DFT results

| formula | case | method | remark | log10(R_W(110)/R_SiO2) for uptake at 150 °C | log10(R_W(110)/R_SiO2) for uptake at 250 °C | log10(R_W(110)/R_SiO2) for uptake at 350 °C |
|---|---|---|---|---|---|---|
| bare W(110) surface relative to amorphous SiO2 with 4.1 OH nm⁻² | initial uptake of (cyclopentadienyl)tris(dimethylamido)hafnium after the inhibitor iodoethane (100 Pa; a full layer wherever it stays), under 10 Pa of precursor | transition-state theory on r2SCAN+rVV10 (no better than guessing on published processes) | this method missed its lab check on sticking probabilities; first steps on ideal surfaces, not a film's selectivity; one patch of a glass that a learned potential made; the slab has a lower form; this approach missed its lab check on selectivity; uptake on W(110) is rough | -10.7 | -10.8 | -10.8 |